{"formula": "RhPdBi4", "sg": "P4/mmm", "case": "(101) surface, 11.6 Å film", "xc": "HSE06", "remark": "doubtful: it includes the strain energy of another functional's geometry", "surface energy per unit area [J/m2]": 0.6}
{"formula": "vanadium chromium manganese germanide (VCrMnGe)", "sg": "F-43m", "case": "(110) surface, 6.1 Å film", "xc": "r2SCAN+rVV10", "remark": "doubtful: it includes the strain energy of another functional's geometry", "surface energy per unit area [J/m2]": 2.0}
{"formula": "Ir8Co", "sg": "I4/mmm", "case": "(100) surface, 8.0 Å film", "xc": "CHGNet 0.3.0 (machine-learned potential)", "surface energy per unit area [J/m2]": 2.0}
{"formula": "Mg3Y2Au4", "sg": "P-3m1", "case": "(10-10) surface, 8.2 Å film", "xc": "HSE06", "remark": "doubtful: it includes the strain energy of another functional's geometry", "surface energy per unit area [J/m2]": 1.0}
{"formula": "CsRbO2Cl", "sg": "Cm", "case": "(010) surface, 9.7 Å film", "xc": "PBEsol", "remark": "doubtful: the reference from which the result counts may be unsound", "surface energy per unit area [J/m2]": 0.1}
{"formula": "intermetallic WRh3", "sg": "Pm-3m", "case": "(111) surface, 11.0 Å film", "xc": "HSE06", "remark": "doubtful: it includes the strain energy of another functional's geometry", "surface energy per unit area [J/m2]": 2.4}
{"formula": "Ti3Ag", "sg": "P4/nmm", "case": "(100) surface, 5.7 Å film", "xc": "PBEsol", "remark": "doubtful: the cells may differ in a second way, such as a distortion that only some of them made, so their differences needn't come from the stated change", "surface energy per unit area [J/m2]": 1.9}
{"formula": "Cu2GeO3", "sg": "Cc", "case": "(010) surface, 5.3 Å film", "xc": "PBEsol", "surface energy per unit area [J/m2]": 0.7}